* 4-layer stack of BN in Ab Ca Bc Cb stacking, stacking listed bottom to top, anions in uppercase: rev-vdW-DF2 with spin-orbit coupling (remark: not checked against measurements) layer 1 character of the conduction-band minimum (bottom layer = 1) 36 %, layer 2 character of the conduction-band minimum (bottom layer = 1) 38 %, layer 3 character of the conduction-band minimum (bottom layer = 1) 21 %, layer 4 character of the conduction-band minimum (bottom layer = 1) 5 %
* reaction CH$_{3}$C(O)OOH + GeH(OH)(SiH$_{3}$)$_{2}$ → CH$_{3}$COOH + GeH(OH)(SiH$_{3}$)(OSiH$_{3}$) in aqueous solution, pure water as a continuum only, non-dissociated solutes at 1 mol/L: ωB97M-V/SMD//B3LYP-D4 (remark: checked against only a few measurements) Δ$_{r}$G(25 °C) -450.5 kJ mol⁻¹, electronic reaction energy -457.3 kJ mol⁻¹
* gas-phase dissociative ionization e⁻ + PhCF3 → C7H4F3⁺ (SMILES FC(F)(F)c1[c]cccc1) + H + 2 e⁻, parent molecule: trifluoromethylbenzene: ωB97M-V//ωB97X-D3(BJ) 0 K thermochemical limit for the reaction 13.53 eV
* thermal ALD of RuAl on Al-terminated RuAl(100) from Ru(C6H6)(chd), then AlH3(N(CH3)3), doses: 10 Pa for 2 s then 100 Pa for 10 s, with 5 s purges, chd: 1,3-cyclohexadiene: a mean-field microkinetic model on optB88-vdW//rev-vdW-DF2 (worse than guessing on published processes) (remark: this model missed its lab check; growth from the precursor alone may be false; the model has no sink for the precursor's carbon, so any that stays limits growth; some by-products' volatility is assumed; no growth of RuAl; that may be false, as this functional puts deposition too far uphill; not yet steady) net growth per cycle (GPC) of Al at 100 °C 0.0071 atoms/nm², net growth per cycle (GPC) of Ru at 100 °C 0.00 atoms/nm²
* hydroxylated (-111) surface of monoclinic HfO$_{2}$ with 2.3 terminal and 2.3 bridging OH groups per nm², I atom (bonded to C, and to Hf of the surface) of intact adsorbed EtI, adsorption density 0.76 nm⁻²: HSE06 ΔSCF on r2SCAN+rVV10 geometries (remark: its lab check passed, but had no case like this) I 3d5/2 core-electron binding energy (CEBE) from the adsorbate-free substrate's vacuum level on a scale anchored to one measured line 626.03 eV
* α-cristobalite SiO$_{2}$(101) slab with single (Q3) silanols at a coverage of 4.9 nm⁻², N atom (in C4H11NSi; bonded to 2 C and Si; accepting an H bond from O) of the adsorbed product of the step O-SiMe2(NMe2)* + H → O-SiMe2(NMeCH2)* + H2 (earlier: SiMe2(NMe2)2 binds at O-H and loses NMe2 as HNMe2), adsorption density 0.61 nm⁻²: r2SCAN ΔSCF on r2SCAN+rVV10 geometries (remark: its lab check passed, but had no case like this; the product may have lower forms) N 1s core-electron binding energy (CEBE) from the adsorbate-free substrate's vacuum level on a scale anchored to one measured line 404.75 eV
* BHCl2 adsorbed on Ru(0001): detailed balance with unit sticking on RPBE//rev-vdW-DF2 (remark: the same calculation in rev-vdW-DF2 missed its lab check on binding energies) base-10 logarithm of the desorption rate constant in s⁻¹ at 200 °C 6.2, base-10 logarithm of the desorption rate constant in s⁻¹ at 300 °C 8.1, base-10 logarithm of the desorption rate constant in s⁻¹ at 400 °C 9.3
* amorphous In-Ga-Zn oxide (In:Ga:Zn = 10:1:1), O atom (bonded to 4 In; 3.06 Å from the defect) at an O vacancy (charge +2; the missing O was bonded to 3 In and 1 Zn; nearest metals In at 2.5 Å, In at 2.5 Å, In at 2.6 Å, Zn at 2.7 Å and In at 3.3 Å): r2SCAN meta-GGA (remark: such values missed their lab check; a learned potential made the glass) ¹⁷O quadrupole coupling constant (C_Q) -2.35 MHz, quadrupolar asymmetry 0.25
* gas-phase dissociative electron attachment e⁻ + Zn(OEt)2 → Zn(OEt) + OEt⁻: PBE0-D3(BJ)//ωB97X-D3(BJ) (remark: not checked against measurements) 0 K thermochemical limit for the reaction 1.87 eV
* F-doped amorphous In-Ga-O (one F_O, In:Ga = 1:5), at an O site with original bond lengths of 1.84 and 1.87 Å (Ga–O) and 2.09 Å (In–O), E$_{F}$ at the CBM, relative to ½F$_{2}$ and ½O$_{2}$: HSE06 (relaxed in HSE06) (remark: a learned potential made the glass; not checked against measurements; one site in one model) E$_{f}$ (q = -1) 0.29 eV
* polar orthorhombic (Pca21) HfO2 with Ti on 12.5% of the cation sites, stress-free, one quasi-random Hf28Ti4O64 cell, single domain, axis 1 the long one and 3 along the polarization as counted from fluorite: HSE06 hybrid DFT (remark: not checked against measurements) piezoelectric coefficient d$_{31}$ -24.6 pm/V, piezoelectric coefficient d$_{32}$ -2.1 pm/V, piezoelectric coefficient d$_{15}$ -12.6 pm/V, piezoelectric coefficient d$_{24}$ 5.0 pm/V
* amorphous Al2O3 with 7.2 OH per nm², F atom (bonded to C, and to Al of the surface) of intact adsorbed CH2F2, coverage 0.90 per nm²: PBEsol ΔSCF on r2SCAN+rVV10 geometries (remark: not checked against measurements; one small patch, and a learned potential made the glass; the surface is metastable, as it has a lower form) ΔE$_{B}$(F 1s) relative to C-bonded F in CH$_{2}$F$_{2}$ gas -0.26 eV
* zinc-blende gallium arsenide (F-43m), Be atom occupying a Ga lattice site (Be$_{\mathrm{Ga}}$), chemical potentials referenced to the elemental phases: r2SCAN with HSE06 band edges (remark: not checked against measurements) formation energy ΔE$_{f}$ with the Fermi level at the center of the bandgap 0.32 eV, most stable charge state with the Fermi level at midgap -1 e
* a-Ga-Zn-O (cation ratio Ga:Zn = 2:1), O atom (neighbours Ga at 1.83 Å (which has 4 O), Ga at 1.84 Å (3 O), Zn at 2.07 Å (5 O); 3.01 Å from the defect) at an O vacancy (charge +1; the missing O was bonded to 3 Ga; nearest metals Ga at 1.8 Å, Ga at 1.8 Å, Ga at 2.6 Å, Ga at 3.5 Å and Ga at 3.5 Å): LAK on r2SCAN geometries (remark: not checked against measurements; a learned potential made the glass; this form is never the stable one in HSE06) ¹⁷O Fermi contact term -54.3 MHz, smallest-magnitude principal value of the ¹⁷O hyperfine tensor -42.9 MHz, intermediate-magnitude principal value of the ¹⁷O hyperfine tensor -43.3 MHz, principal ¹⁷O hyperfine coupling constant of largest magnitude -76.8 MHz
* (0001) surface of cobalt with all fcc hollow sites occupied by hydrogen atoms, reaction HfCl4 → HfCl3* + Cl*, surface cell area 0.84 nm²: r2SCAN+rVV10 Bader net atomic charge of the reacting Co at the saddle point 0.33 e, Bader net atomic charge of the reacting Hf at the saddle point 2.30 e, Bader net atomic charge of the reacting Cl at the saddle point -0.55 e
* a-InGaZnO$_{4}$ (cooling rate 3 K/ps), O atom (bonded to 1 In, 1 Ga and 2 Zn; 3.20 Å from the defect) at interstitial H (charge -1; as a hydroxyl; nearest metals Zn at 2.3 Å, Zn at 2.6 Å, Zn at 2.6 Å, In at 2.7 Å and Zn at 2.9 Å): r2SCAN meta-GGA (remark: such values missed their lab check; a learned potential made the glass; metals trap two of the electrons, and in HSE06 such forms are almost never as stable as charge +1; includes a lasting rearrangement of the glass) ¹⁷O quadrupole coupling constant (C_Q) 3.19 MHz, quadrupolar asymmetry 0.65
* Si(111) with top-site H termination (one H per top Si atom) and 2.6 F per nm² substituted for H, 1.15 nm² supercell: HSE06//r2SCAN+rVV10 (remark: r2SCAN+rVV10 missed its lab check on level shifts) vacuum-level shift ΔE$_{vac}$ from the unmodified surface, with the slab-interior potential as reference 0.66 eV
* interstitial H$_{2}$ in an amorphous In–Ga–Zn oxide with atomic ratio In:Ga:Zn = 1:2:1, averaged over sites lining the voids: HSE06 (relaxed in HSE06) (remark: a learned potential made the glass; not checked against measurements) lowest single-step barrier for H$_{2}$ → M–H + OH (q = 0) 0.55 eV, lowest single-hop diffusion barrier for H$_{2}$ (q = 0) 0.95 eV
* the gas-phase dissociative ionization e⁻ + Hf(MeCp)2Me → Hf(MeCp)Me⁺ + MeCp + 2 e⁻: B2GP-PLYP-D3(BJ)//ωB97X-D3(BJ) (remark: not checked against measurements) 0 K thermochemical limit for the reaction 10.76 eV
* gas-phase reaction CH2C(NH2)NH2 → CH2CNH + NH3: ωB97M-V//PBE0-D3(BJ) (remark: not checked against measurements) reaction enthalpy at 298 K 96.5 kJ mol⁻¹
* 4H-silicon carbide, Cu atom occupying a Si lattice site (Cu$_{\mathrm{Si}}$), 4H polytype, charge -1, spin 1, on the hexagonal site of Si, about C3v symmetry, nucleus: Si with 4 C at 1.84 to 1.90 Å, 3.14 Å from the atom with the most spin, mean of 3 alike: HSE06 hybrid DFT (remark: not fully relaxed) Voronoi spin population of the atom 0.002 electrons, s-projected spin magnetization within the atom's PAW sphere -0.002 electrons, net p-electron spin within the atom's projector augmented-wave sphere -0.004 electrons, d-orbital spin population in the atom's PAW sphere 0.005 electrons
* Nb(N(CH$_{3}$)$_{2}$)2 on the Si termination of NbSi$_{2}$(10-12): rev-vdW-DF2 minimum bond length from adsorbed-species niobium to surface silicon 2.52 Å, shortest Nb_ads–Nb_surf distance 3.17 Å, minimum bond length from adsorbed-species nitrogen to surface silicon 1.85 Å, d(Nb–N) in the adsorbate 2.43 Å, max. C-N bond length (adsorbate) 1.48 Å
* Hf$_{0.5}$Zr$_{0.5}$O$_{2}$ (Pca2₁) doped with Ti at 6.25% of the cation sublattice, (001)-oriented film at -1% epitaxial strain, biaxial, one Hf$_{15}$Zr$_{15}$Ti$_{2}$O$_{64}$ special quasirandom structure, uniform switching in which polar layers become spacers and vice versa: DFT-LDA (remark: the same calculation in r2SCAN+rVV10 missed its lab check; real films switch at far lower fields) forward intrinsic coercive field (maximum-slope estimate from the switching path) 14.7 MV/cm, intrinsic E$_{c}$ from the steepest slope of the path (backward) 14.8 MV/cm
* polar orthorhombic (Pca21) HfO2 with Sc on 6.25% of the cation sites, compensating vacancies on 1.56% of the O sites and uncompensated vacancies on 3.12% of the O sites, stress-free, one quasi-random Hf30Sc2O61 cell, single domain, axis 1 the long one and 3 along the polarization as counted from fluorite: DFT (PBEsol) (remark: not checked against measurements) piezoelectric stress constant e33 -1.46 C m⁻², piezoelectric stress constant e31 -1.31 C m⁻², piezoelectric stress constant e32 -1.29 C m⁻², piezoelectric stress constant e15 -0.20 C m⁻², piezoelectric stress constant e24 0.62 C m⁻²
* elementary step CH$_{2}$NH* → CH$_{2}$* + NH* on Ni-terminated δ-phase Ni$_{2}$Si(100) (b < a < c setting): harmonic transition-state theory on RPBE//rev-vdW-DF2 log10(k$_{1}$/s⁻¹), forward step, T = 200 °C -1.4, log10(k$_{1}$/s⁻¹), forward step, T = 300 °C 1.2, log10(k$_{1}$/s⁻¹), forward step, T = 400 °C 3.0, log10 of the reverse rate constant in s⁻¹ at 300 °C, per site at unit coverages 2.6, log10 γ at 300 °C, γ = reaction probability per gas-surface collision -10.0
* amorphous Ta$_{2}$O$_{5}$ with 4.7×10¹⁴ OH/cm², reaction OH* + BuSH → SBu* + H2O (BuSH = butanethiol), 1.27 nm² surface unit cell, gas-phase pressure of 10 Pa: transition-state theory on rev-vdW-DF2//r2SCAN+rVV10 (remark: this method missed its lab check on sticking probabilities; a lower path may exist; one patch of a glass that a learned potential made; the slab has a lower form) Arrhenius activation energy of the reaction from the adsorbed state at 250 °C 1.02 eV, log10 of the rate constant from the adsorbed state in s⁻¹ at 250 °C 2.5, log10(k$_{rev}$/s⁻¹) at 250 °C 7.5, log10 of the reaction probability per surface collision at 250 °C -5.9
* wurtzite AlN alloyed with Zn and V at 4.17% and 2.08% of the cation sites, respectively, zero stress, one Al$_{45}$Zn$_{2}$VN$_{48}$ SQS supercell, best unconstrained minimum-energy path found for switching 48 f.u.: r2SCAN meta-GGA (remark: not checked against measurements) activation barrier for ferroelectric switching 87.0 meV per formula unit
* dissociation of MoO$_{2}$(NH$_{3}$)* into MoO$_{2}$* and NH$_{3}$* on Mo/N-terminated β-Mo$_{2}$N(001): harmonic transition-state theory on optB88-vdW//rev-vdW-DF2 (remark: the same calculation in rev-vdW-DF2 missed its lab check on barriers) log10(k$_{1}$/s⁻¹), forward step, T = 200 °C 6.4, log10(k$_{1}$/s⁻¹), forward step, T = 300 °C 7.5, log10(k$_{1}$/s⁻¹), forward step, T = 400 °C 8.3
* uncovered (111) face of iridium, S atom (bonded to H and C, and to Ir of the surface) of intact adsorbed EtSH, adsorption density 0.98 nm⁻²: r2SCAN ΔSCF on r2SCAN+rVV10 geometries (remark: not checked against measurements) core-level S 2p3/2 binding-energy shift (relative to S bonded to H and C in gaseous EtSH, after adding the adsorbate-free surface's work function) -0.05 eV, initial-state part of the S 2p3/2 shift (relative to S bonded to H and C in gaseous EtSH, after adding the adsorbate-free surface's work function) 3.00 eV, final-state (screening) part of the S 2p3/2 shift (relative to S bonded to H and C in gaseous EtSH, after adding the adsorbate-free surface's work function) -3.05 eV
* a free-standing (101) film of 8 cation layers cut from polar orthorhombic (Pca21) Hf0.5Zr0.5O2, polar axis c, Hf and Zr in alternate planes, with 2 H2O taken up on each face per 37 Å² cell: LDA on r2SCAN+rVV10 geometries (remark: not checked against measurements) bulk energy of the parent phase with respect to monoclinic P21/c bulk 43.3 meV per cation
* monoclinic (P21/c) ZrO2 with La on 12.5% of the cation sites, Ce on 6.25% of the cation sites and compensating vacancies on 3.12% of the O sites, stress-free, one quasi-random Zr26La4Ce2O62 cell: r2SCAN meta-GGA (remark: not checked against measurements; the polar phase is strongly distorted) total energy relative to the ferroelectric orthorhombic phase (Pca21) 28.6 meV per formula unit
* Si$_{3}$N$_{4}$(0001) (β phase, NH$_{2}$: 6.0 nm⁻², NH: 6.0 nm⁻²), C atom (in C5H7O2, which has no bond to the surface; bonded to O and 2 C; one of 2 alike) of reacted acetylacetone (enol) (split into C5H7O2 (with no bond to the surface) and H (on N)), adsorption density 0.67 nm⁻²: PBEsol ΔSCF on r2SCAN+rVV10 geometries (remark: its lab check passed, but had no case like this; other products may be lower) C 1s core-electron binding energy (CEBE) from the adsorbate-free substrate's vacuum level on a scale anchored to one measured line 290.45 eV